DFT results

BaAu2S2 in I41/amd, temperature: 300
functional: r²SCAN+rVV10
r2SCAN BTE lattice thermal conductivity along c at 300 K: 0.98 W/m-K